Simulation summary

We ran LAK on triclinic CuAgIn₂S₂Se₂ [P1, triclinic] (remark: doubtful: it includes the strain energy of another functional's geometry) and found that its energy of mixing ΔE_mix (reference states: AgInSSe and CuInSSe, both in space group Cc) is 6.631 meV per atom.